{"compound": "monoclinic La4SnPTe2", "space_group": "P2/m", "system": "neutral point defect V_La (next to 2 P, 1 Sn and 3 Te), vs. pure elements, 32 atoms/cell", "method": "r2SCAN+SOC", "remark": "doubtful: it includes the strain energy of another functional's geometry", "ΔE_f [eV]": 3.72}
{"compound": "monoclinic CuIn5Se8", "space_group": "C2", "system": "neutral point defect V_Se (site 3 of 4), vs. pure elements, 28 atoms/cell", "method": "PBEsol+D3", "remark": "doubtful: it includes the strain energy of another functional's geometry", "ΔE_f [eV]": 1.71}
{"compound": "Ga7Te10", "space_group": "R32", "system": "neutral Te vacancy (site 1 of 5), 34-atom cell, Ga-rich", "method": "rSCAN", "remark": "doubtful: it includes the strain energy of another functional's geometry", "ΔE_f [eV]": 2.25}
{"compound": "orthorhombic PbCdSTe", "space_group": "Pmm2", "system": "neutral point defect Cd_Te (next to 2 Cd and 4 Pb), vs. pure elements, 32 atoms/cell", "method": "HSE06", "remark": "doubtful: it includes the strain energy of another functional's geometry", "ΔE_f [eV]": 1.57}
{"compound": "rhombohedral La8As3P3N", "space_group": "R-3m", "system": "neutral point defect V_La (6-fold site), vs. pure elements, 30 atoms/cell", "method": "HSE06", "remark": "doubtful: it includes the strain energy of another functional's geometry", "ΔE_f [eV]": 5.56}
{"compound": "tetragonal K3OBr", "space_group": "P4/mbm", "system": "neutral point defect V_Br, vs. pure elements, 30 atoms/cell", "method": "LDA", "remark": "doubtful: it includes the strain energy of another functional's geometry", "ΔE_f [eV]": 4.28}
{"compound": "tetragonal TlCuF3", "space_group": "I4/mcm", "system": "neutral point defect V_Tl, vs. pure elements, 30 atoms/cell", "method": "optB88-vdW", "remark": "doubtful: it includes the strain energy of another functional's geometry", "ΔE_f [eV]": 2.95}
{"compound": "rhombohedral ordered Hf0.75Zr0.25N", "space_group": "R3m", "system": "neutral point defect V_N (site 3 of 4), vs. pure elements, 32 atoms/cell", "method": "r²SCAN", "ΔE_f [eV]": 3.99}